vacancy-compensated, anion-doped Pca2₁ Hf₀.₅Zr₀.₅O₂ with N on 9.38% of anion sites and 4.69% of O sites empty, stress-free, one quasi-random Hf16Zr16O55N6 cell, single domain, axis 1 the long one and 3 along the polarization as counted from fluorite / r2SCAN+rVV10 (remark: not checked against measurements; a more distorted form of the stress-free polar phase is lower) / stiffness coefficient C11 375 GPa / stiffness coefficient C22 418 GPa / stiffness coefficient C33 397 GPa / stiffness coefficient C23 143 GPa / stiffness coefficient C13 122 GPa / stiffness coefficient C12 153 GPa
amorphous SiN:H network in which H makes up 20% of the atoms (Si₄₄N₆₂H₂₆ cell), reaction Si-N + H2 → Si-H + H-N of one molecule with one Si-N bond, at one 1.75 Å bond picked for a low transition state, with the attacked Si bonded to 4 N, and the leaving N to 3 Si at angles of 116° and 133° to the bond / r2SCAN on r2SCAN+rVV10 geometries (remark: the same calculation in r2SCAN+rVV10 missed its lab check on reaction energies; the glass is a bond-switching model; the attacked bond doesn't fully break) / energy of reaction from the separated gas molecule and glass, negative when energetically favored -0.23 eV
CCH₂CH₂CCCH₂CHC* on Ir(111) / RPBE//rev-vdW-DF2 (remark: the same calculation in rev-vdW-DF2 missed its lab check) / ΔEf [CH₄(g)/H₂(g) reference] 9.05 eV
Sc-substituted polar orthorhombic ZrO₂ with Sc on 6.25% of cation sites and 1.56% of the O sites vacant to compensate it, (111) film at +1% biaxial strain, one quasi-random Zr30Sc2O63 cell, single domain, axis 1 the long one and 3 along the polarization as counted from fluorite / DFT (LDA) (remark: not checked against measurements) / stiffness coefficient C44 76 GPa / stiffness coefficient C55 77 GPa / stiffness coefficient C66 111 GPa
wurtzite AlN (P63mc), interstitial Fe, neutral, 2 unpaired electrons / DFT-HSE06 / Fe–N distance to the 3 nearest N neighbors 2.03 Å / Fe–N stretching force constant for the 3 nearest N neighbors 9.6 eV/Å² / Fe–Al distance to the 3 nearest Al neighbors 2.27 Å / Fe–Al stretching force constant for the 3 nearest Al neighbors 6.8 eV/Å² / Fe–Al distance (4th to 6th nearest Al atoms) 2.27 Å / Fe–Al stretching force constant for the 4th to 6th nearest Al atoms 7.4 eV/Å²
Pb2ZrTiO6 (R3m), interstitial W, with the pure elements as reservoirs / DFT-HSE06 (remark: a lower state may be missing; a hybrid suits this metal reservoir poorly; not checked against measurements) / formation energy (charge +4, Fermi level at VBM) -5.43 eV / formation energy (charge +3, Fermi level at VBM) -3.00 eV / formation energy (charge +2, Fermi level at VBM) -0.43 eV / formation energy (charge +1, Fermi level at VBM) 2.33 eV / formation energy (charge 0, Fermi level at VBM) 5.54 eV / formation energy (charge -2, Fermi level at VBM) 12.07 eV
*MoO₂(NH₂)Br₂ → *MoO₂(HBr)(NH)Br on β-Mo₂N(001) (Mo/N termination) / harmonic transition-state theory on RPBE//rev-vdW-DF2 / log10(kf/s⁻¹) at 200 °C -1.5 / log10(kf/s⁻¹) at 300 °C 1.1 / log10(kf/s⁻¹) at 400 °C 3.0 / log10 kr (s⁻¹) for the reverse reaction at 300 °C 12.2
Pb (Fm3̄m, no. 225), [011] step on the (100) surface, unreconstructed, one layer high, from the vicinal (9 -1 1) surface with terraces 15.7 Å wide / DFT-PBEsol / E_step(unrelaxed) − E_step(relaxed) per step period 35 meV / number of missing neighbors within 4.18 Å per step period, in excess of those of the terraces 1 / periodicity L along the step direction 3.49 Å / height of the surface step 2.46 Å